At the r2SCAN+U level, monoclinic V₃O(PO₄)₃ in P2₁/m shows a volume of 12.6 Å³ per atom.
At the r2SCAN level, tetragonal SrMg₂V₂O₈ in I4₁cd shows a volume of 12.2 Å³ per atom.
According to r2SCAN, tetragonal SrNiRhGe₂ in P4/nmm has a resistivity times mean free path along worst axis of 28.2 ×10⁻¹⁶ Ω m².
According to r2SCAN, Li5OsO5 in C2/m has a Neel temperature of 157 K, a mean field temperature of 771 K, a Curie Weiss temperature of -674 K, a magnon bandwidth of 170 meV and a fastest magnon speed of 97 km/s.
According to r2SCAN, tetragonal SrAu₉Al₂ in I4₁/amd has a calculated band gap of 0.00 eV.
At the r2SCAN level, ZrV4Mn5 in P4/mmm shows a field gradient Vzz (Zr) of -8.13 ×10²¹ V/m², a field gradient's asymmetry (Zr) of 0.00, a quadrupole coupling size (Zr) of 34.6 MHz and a highest NQR line (Zr) of 10.4 MHz.
At the r2SCAN+rVV10 shifted to the HSE06 gap level, Li2CaPbBr6 in R3 shows a refractive index at long wavelengths of 1.95, an electronic permittivity of 3.82, a refractive index at 589 nm of 2.02, a birefringence at long wavelengths of 0.031, a birefringence at 589 nm of 0.035 and a Abbe number of 22.
At the r2SCAN level, monoclinic Y₂CuGa in P2₁/m shows a magnetic moment of 0.04 μB per atom.
At the r2SCAN+rVV10 level, orthorhombic Ba₂ZnSb in Amm2 shows a magnetic moment of 0.17 μB per atom.
At the HSE06 level, cubic potassium cadmium fluoride in Pm3̄m shows a calculated band gap of 5.11 eV.
At the r2SCAN level, tetragonal La₂Rh₃CuAl₄ in P4̄m2 shows a formation energy of -0.77 eV per atom.
According to r2SCAN, the 193Ir Mössbauer spectrum of orthorhombic LaIr₂AlB in Cmcm has an isomer shift against Ir metal (Ir) of 0.80 mm/s.